Simulation summary

- one Ni atom on free-standing monolayer h-BN with a four-atom hole (one B and its three neighbours): r2SCAN+rVV10 (remark: not checked against measurements; the atom falls into the opening, which then holds it; leaving the opening costs more) barrier to pass through the sheet from where it lands 0.00 eV
- Co at the coincidence interface of Ru(0001) with bcc Ta(110), one solute atom per 0.76 nm², matched at 6:5 surface cells, rotated by 19.5°, Ta strained by 0.2% and -1.8%: DFT (r2SCAN) (remark: not checked against measurements; an idealized interface, with no sites tried inside the Ta; the conductor would break within itself first) free-surface segregation energy from a substitutional site in bulk Ru (negative if bound) (solute on the Ta fracture surface) -0.38 eV